First-principles data

* ScLiC [F-43m, No. 216]: r²SCAN shifted to the HSE06 gap direct-transition absorption coefficient α(589 nm) 15 per μm, theoretical maximum power conversion efficiency of a 0.5 μm thick solar cell from direct absorption 28.7 %
* Al5Mn2 [C2/m, No. 12]: DFT-r2SCAN heat of formation -0.2 eV/atom
* Bi3YS6 [P2_1/m, No. 11]: r²SCAN+rVV10 m* of holes at 6° from the c-axis 0.70 m_0, hole effective mass along b 1.1 m_0, valence-band hole effective mass at an angle of 6° to the reciprocal axis a* 2.7 m_0
* AlCo2Sc [Fm-3m, No. 225]: DFT-r2SCAN (remark: With all its spins parallel, the crystal lies 1.2 meV per spin above this order in r2SCAN, which is far less than in the model. So its spins don't follow the model, and none of these values can be relied on) Néel point 79 K, molecular-field ordering temperature 106 K, θCW -291 K, bandwidth of spin-wave excitations 120 meV, max. magnon speed 63 km/s, lowest magnon velocity 49 km/s
* Cu5HfSc4 [P4/mmm, No. 123]: DFT-r2SCAN volume-normalized absorption cross section of a small nanosphere in water (400–700 nm) 25 μm²/μm³, volume-normalized absorption cross section of a small nanosphere in water (700–1350 nm) 8.8 μm²/μm³
* PtCuAsSe2 [Cmc2_1, No. 36]: DFT-r2SCAN volume-normalized absorption cross section of a small nanosphere in water (400–700 nm) 13 μm²/μm³, volume-normalized absorption cross section of a small nanosphere in water (700–1350 nm) 3.7 μm²/μm³
* Fe10ZrHf [Pmmm, No. 47]: DFT-r2SCAN plasma frequency ωp 4.25 eV, r.m.s. Fermi speed 4.50 ×10⁵ m/s, bulk resistivity × electron mean free path 13.5 ×10⁻¹⁶ Ω m², minimum unscreened plasma frequency 3.89 eV, highest plasma frequency ωp in any direction 4.73 eV, product of resistivity and electron mean free path along the most favourable axis 10.5 ×10⁻¹⁶ Ω m²
* CH4N6 [P2_1/c, No. 14]: r²SCAN with spin–orbit coupling energy separation of the spin-split valence bands 0.00 meV, valence-band spin-splitting coefficient α 0.00 eV Å, magnitude of the conduction-band spin splitting 0.00 meV, conduction-band spin-splitting coefficient α 0.00 eV Å